Simulation summary

We ran HSE06 on C16H12Cl3NO3 in P-1 and found that its computed smallest direct gap is 3.81 eV and its computed band-gap energy (incl. SOC) is 3.79 eV.
When palladium chromium fluoride (PdCrF₆) in P1̄ is calculated with HSE06, the computed smallest direct gap is 2.30 eV.
When Cs3NpCl6 in C2/m is calculated with HSE06, the computed smallest direct gap is 3.70 eV.
When potassium indium zirconium fluoride (KInZrF₆) in P3̄1c is calculated with r2SCAN, the computed smallest direct gap is 3.59 eV.
When rubidium cerium holmium sulfide (Rb₃Ce₂HoS₆) in C2/m is calculated with r²SCAN+rVV10 (remark: 4f levels left out), the computed smallest direct gap is 0.79 eV.
When cesium mercury niobium chloride (Cs₂HgNbCl₆) in C2/m is calculated with r²SCAN+rVV10, the computed smallest direct gap is 0.33 eV and the computed band-gap energy (incl. SOC) is 0.33 eV.
When Ta3AsP6O24 in R3 is calculated with HSE06, the computed smallest direct gap is 3.97 eV, the computed band-gap energy (incl. SOC) is 3.91 eV and the computed minimum vertical band gap in the presence of SOC is 3.91 eV.
When potassium indium chloride (KInCl₃) in P3̄ is calculated with r²SCAN+rVV10, the computed smallest direct gap is 3.41 eV.